Calculated properties

Q: What does DLPNO-CCSD(T)/CBS//B3LYP-D4 plus ωB97M-V/SMD solvation give for aqueous-phase Si–H scission by OH⁻ in the SiH(SiH<sub>3</sub>)F-H cluster model of Si (with 3 extra explicit water molecules and 1 M etchant, via an associative route) (remark: this method missed its lab check)?
A: The Gibbs energy of the first intermediate relative to the separated reactants (adduct, 25 °C) is -14.3 kJ/mol, the Gibbs energy of the second intermediate relative to the separated reactants (with the bond broken and a new group on the center, 25 °C) is 24.2 kJ/mol and the Gibbs energy of the product complex relative to the separated reactants (25 °C) is -95.9 kJ/mol.

Q: What does r2SCAN-D4/SMD//B3LYP-D4 give for the attack of water on Si(OH)<sub>3</sub>-OSn(OH)<sub>3</sub> (a cluster representing tin silicate) that breaks the Si–O bond in aqueous solution (associative route in pure H₂O, 3 explicit waters in addition to the reactants) (remark: this method missed its lab check; includes the metal's uptake of water; the metal may hold too few waters; forms with a further bridge, which can be much lower, were left out)?
A: The Gibbs energy of the first intermediate relative to the separated reactants (adduct, 25 °C) is 10.4 kJ/mol, the Gibbs energy of the second transition state relative to the separated reactants (H transfer, 25 °C) is 3.1 kJ/mol, the Gibbs energy of the second intermediate relative to the separated reactants (adduct, 25 °C) is -6.4 kJ/mol and the Gibbs energy of the third transition state relative to the separated reactants (Si-O breaks, 25 °C) is 1.1 kJ/mol.

Task: estimate the ωB97M-V/C-PCM//B3LYP-D4 result for the aqueous cleavage of the Si-Ge bond of SiF3-Ge(GeH3)3 (a cluster model of SiGe) by F⁻ (3 further explicit waters, etchant at 1 mol/L, associative path) (remark: this method missed its lab check).
Answer: Gibbs energy of the first intermediate relative to the separated reactants (adduct, 25 °C) -26.1 kJ/mol, Gibbs energy of the second transition state relative to the separated reactants (Si-O forms, 25 °C) -13.2 kJ/mol, Gibbs energy of the second intermediate relative to the separated reactants (adduct, 25 °C) -24.3 kJ/mol, Gibbs energy of the third transition state relative to the separated reactants (Si-Ge breaks, 25 °C) -4.5 kJ/mol, Gibbs energy of the third intermediate relative to the separated reactants (with the bond broken and a new group on the center, 25 °C) -20.1 kJ/mol and Gibbs energy of the fourth transition state relative to the separated reactants (H transfer, 25 °C) -15.9 kJ/mol

Task: estimate the ωB97M-V/C-PCM//B3LYP-D4 result for the aqueous cleavage of the Si-Si bond of SiH3-SiH3 (a cluster model of silicon) by NH3 (3 further explicit waters, etchant at 1 mol/L, direct path with no adduct) (remark: this method missed its lab check).
Answer: Gibbs energy of the first intermediate relative to the separated reactants (with the bond broken and a new group on the center, 25 °C) 130.8 kJ/mol, Gibbs energy of the second intermediate relative to the separated reactants (with the bond broken and a new group on the center, 25 °C) 110.6 kJ/mol and Gibbs energy of the third transition state relative to the separated reactants (2 H transfers, 25 °C) 111.7 kJ/mol

Q: What does PBE0-D3(BJ)/SMD//B3LYP-D4 give for aqueous-phase Si–O bond scission in the SiO<sub>2</sub> cluster model Si(OSiH<sub>3</sub>)<sub>3</sub>-OH by HF in the presence of H<sub>3</sub>PO<sub>4</sub> (3 additional explicit water molecules, 1 M preassociated etchant, associative pathway) (remark: this method missed its lab check)?
A: The Gibbs energy of the first intermediate relative to the separated reactants (adduct, 25 °C) is 42.7 kJ/mol.

Q: What does LC-ωPBE-D3(BJ)/SMD//B3LYP-D4 give for Si-H scission by OH⁻ (aq., Si(OSiH<sub>3</sub>)<sub>3</sub>-H cluster for native Si oxide) (with 3 extra explicit water molecules and 1 M etchant, via an associative route) (remark: this method missed its lab check)?
A: The Gibbs energy of the first intermediate relative to the separated reactants (adduct, 25 °C) is 12.7 kJ/mol and the Gibbs energy of the second intermediate relative to the separated reactants (with the bond broken and a new group on the center, 25 °C) is 25.6 kJ/mol.